We ran RPBE//r2SCAN+rVV10 on the reaction H(g) + SiH2Cl* → SiH2* + HCl(g) (abstraction by a radical) at a surface C atom at a step's edge on otherwise H-terminated 4H-SiC(0001) with bilayer steps (a neighbouring C bears H, 2.62 nm² cell) (remark: not checked against measurements) and found that its E_ads before reaction (negative = bound) is -0.04 eV.

We ran HSE06-D3(BJ)//r2SCAN+rVV10 with a CCSD(T) cluster correction on the reaction O-SiH2(NEt2)* + NH2 → O-SiH2(NEtCHMe)* + NH3 (hydrogen abstraction by a radical; following O-H* + SiH2(NEt2)2 → O-SiH2(NEt2)* + HNEt2; the grafted Si is bonded to one O of the surface) on α-cristobalite SiO2(101) with 4.9 single silanols per nm² (1.63 nm² cell) (remark: not checked against measurements; no other adsorption site was searched) and found that its adsorption energy E_ads of the reactant (negative = exothermic) is -0.06 eV.

When the reaction Si-H* + SiMe3(NMe2) → Si-SiMe3* + HNMe2 (ligand exchange on a hydrogen-ended surface) on Si(111), with one H on each top Si atom (1.15 nm² cell) is calculated with rev-vdW-DF2//r2SCAN+rVV10 (remark: not checked against measurements), the E_ads before reaction (negative = bound) is -0.41 eV, the reaction energy ΔE, separated reactants → separated products is 0.11 eV, the reaction energy ΔE, separated reactants → adsorbed products (before desorption) is -0.22 eV and the desorption energy of the gaseous product is 0.33 eV.

We ran rev-vdW-DF2//r2SCAN+rVV10 on the reaction O-H* + ZrCl4 → O-ZrCl3* + HCl (first ligand exchange) on amorphous HfO₂ with 6.7×10¹⁴ OH/cm² (1.19 nm² cell) (remark: not checked against measurements; one patch of a glass that a learned potential made) and found that its E_ads before reaction (negative = bound) is -2.30 eV, its reaction energy ΔE, separated reactants → separated products is -1.19 eV, its energy change from the separated reactants to the separated products, at the energetically preferred site found is -1.22 eV, its reaction energy ΔE, separated reactants → adsorbed products (before desorption) is -1.19 eV and its desorption energy of the gaseous product is 0.00 eV.

We ran rev-vdW-DF2//r2SCAN+rVV10 on the etch step (*Ge)2(*GeCl)GeCl + H2O(g) → (*Ge)2(*GeCl)Ge(OH) + HCl(g) (H2O replacing Cl) on Cl/Ge(100)-(2×1) with Cl-Ge-Ge-Cl dimers (1.28 nm² cell) (remark: not checked against measurements) and found that its adsorption energy E_ads before reaction (negative = exothermic) is -0.54 eV, its overall reaction energy (isolated reactants to isolated products) is 0.57 eV, its energy of the adsorbed products relative to the separated reactants is 0.28 eV and its desorption energy of the gas-phase product is 0.28 eV.

When the reaction SiH2Cl2(g) → SiH2Cl* + Cl* (dissociative adsorption; SiH2Cl goes to the Ge atom and Cl to the Si atom) at the two atoms of one dimer (bare Si and bare Ge) on hydrogen-passivated (2×1) reconstruction of the silicon (001) surface, outside the reaction site (2.36 nm² cell) is calculated with r2SCAN+rVV10 (remark: not checked against measurements), the E_ads before reaction (negative = bound) is -0.43 eV and the ΔE_rxn from the separated reactants to the product is -2.10 eV.